DFT results

r2SCAN+rVV10 run on Si(100)-(2×1), with one H on each dimer atom, reaction Si-H* + LaCp3 → Si-La(C5H5)2* + CpH (ligand exchange on a hydrogen-ended surface), 1.18 nm² cell finished: saddle-point distance R(H···C) of the bond formed in the reaction = 1.30 angstrom, saddle-point distance R(La···Si) of the bond formed in the reaction = 3.44 angstrom, saddle-point distance R(Si···H) of the bond broken in the reaction = 1.99 angstrom, La-C distance at the transition state (a bond that the reaction breaks, shortest of 5) = 2.89 Å, La-C distance at the transition state (a bond that the reaction breaks, longest of 5) = 2.99 Å, transition-state ν_imag (lower bound) = 255 cm-1